reaction acac* → CH3C(O)CHC(CH2)O* + H* on Al/Cu-terminated θ-CuAl2(101), acac: acetylacetonate
functional: harmonic transition-state theory on RPBE//rev-vdW-DF2
log10 of the forward rate constant in s⁻¹ at 200 °C: 0.1
log10 of the forward rate constant in s⁻¹ at 300 °C: 2.1
log10 of the forward rate constant in s⁻¹ at 400 °C: 3.6
common logarithm of the rate constant of the back reaction in s⁻¹ per site, at 300 °C and unit coverages: 7.4

sulfur on the oxygen site near the a-HfO2/1L-MoS2 interface, interface 1, depth 1.2 Å into a-HfO2, 3 hafnium neighbors
functional: HISS
remark: one site in one model; one charge is only metastable; includes a wider rearrangement of the stack; not converged with the cell's size; the same calculation in HSE06 missed its lab check
E(+4/+3) − Ev, 1L-MoS2: 2.17 eV